Calculated properties

r2SCAN gives Ba2InO6Os [Fm-3m] a band gap pressure coefficient of -6.3 meV/GPa, a calculated dE_g/d ln V of 1.01 eV, a calculated hydrostatic deformation potential of the lowest direct gap (dE/d ln V) of 0.74 eV, a volume dependence of the magnetic moment, ∂ln m/∂ln V of 0.12 and a bulk modulus B of 161 GPa.
r2SCAN predicts that HfS5Sr2Zn [Cmc21] has a band gap pressure coefficient of -53.5 meV/GPa, a calculated dE_g/d ln V of 2.74 eV, a calculated hydrostatic deformation potential of the lowest direct gap (dE/d ln V) of 2.48 eV and a bulk modulus B of 51.3 GPa.